* ordered Rb0.5K0.5IO3 [R3m]: DFT (r2SCAN) cell volume per atom 18.3 Å^3/atom
* PtHf2N2Br4 [C2/m]: r²SCAN+rVV10 cell volume per atom 23.1 Å^3/atom
* K2SrCu intermetallic [P-3m1], temperature: 300: self-consistent phonons (a learned potential corrected by PBEsol, on DFT's structure as the potential relaxed it when warm) SCPH static-limit frequency of the lowest superlattice phonon at 300 K with a potential corrected to the PBEsol level 3 cm-1, static frequency of the softest cell-doubling phonon at 300 K (SCPH, PBEsol-corrected potential) 3 cm-1, lowest optical phonon frequency at Γ in the static limit at 300 K from SCPH with a PBEsol-corrected interatomic potential 10 cm-1, SCPH anharmonicity parameter σ for quantum nuclei at 300 K with a PBEsol-corrected interatomic potential 0.31, atomic volume at 300 K from SCPH with a PBEsol-corrected machine-learning potential 49.19 Å^3/atom, vibrational free energy at 300 K (SCPH, PBEsol-corrected ML potential) -80.4 meV per atom
* La4MgO6Te [P4/mmm]: DFT (r2SCAN) (remark: or more) electron effective mass in the heaviest direction 50 mₑ, hole effective mass in the heaviest direction 50 mₑ